First-principles data

At the DFT-PBEsol level, B2 CoSi shows a net spin moment of 0.2 μB/atom.
According to DFT-r2SCAN, B2 TiCu [Pm-3m] has a net spin moment of 0.5 μB/atom.
According to PBE+U, Ni₂Zn₂Ta₂O₉ [No. 165] has a net spin moment of 0.0 μB/atom.
According to DFT (LDA), ordered Hf₀.₅Zr₀.₅Mo₀.₅W₀.₅O₄ [No. 3] has a net spin moment of 0.2 μB/atom.
According to DFT-PBEsol, Heusler MnNi₂Ge has a net spin moment of 0.9 μB/atom.
At the DFT-PBE level, Ta2FeC2 [P4/mbm] shows a net spin moment of 0.4 μB/atom.
According to DFT-PBEsol, Mn₃Fe₃GaGe [No. 99] ((001) biaxial strain, ε = +2.25%) has a net spin moment of 1.5 μB/atom.
According to HSEsol, Zr₁₁VO₂₄ [No. 25] ((001) biaxial strain, ε = +2%) has a net spin moment of 0.0 μB/atom.
According to AM05, TaMn3Zn4 [Cmmm] has a net spin moment of 1.0 μB/atom.
At the DFT-PBE level, Fe2Mn3 [I4/mmm] (remark: not the ground state) shows a net spin moment of 1.4 μB/atom.
According to DFT-PBE, MnAuZn₂ [No. 123] has a net spin moment of 0.7 μB/atom.
At the DFT-PBEsol level, A15 V3Ga [Pm-3n] shows a net spin moment of 0.1 μB/atom.